Calculated properties

gaseous TiCl3(Me-amd)⁻, doublet, anion of: trichloro(N,N'-dimethylacetamidinato)titanium | ωB97X-D3(BJ) | Hirshfeld charge on the Ti atom 0.30 e | least positive Hirshfeld charge on one Cl atom -0.38 e | most positive Hirshfeld charge on one Cl atom -0.33 e | Hirshfeld charge on the N,N'-dimethylacetamidinato ligand -0.25 e | Hirshfeld spin population on the Ti atom 0.90 | lowest Hirshfeld spin population on one Cl atom 0.00